{"formula": "monoclinic As1 Ge1 Ir2 Sr2", "sg": "P2_1, #4", "xc": "r2SCAN", "magnetization M [μB/atom]": 0.00}